Computed values

We ran r2SCAN meta-GGA on Ge2 S4 Sb1 Sc1 Se1 (Cm) (remark: doubtful: the cell and its end members may not have kept one structure) and found that its energy of mixing from ScGe2SbSe5 and ScGe2SbS5 in the Cm structure is 5.087 meV/atom.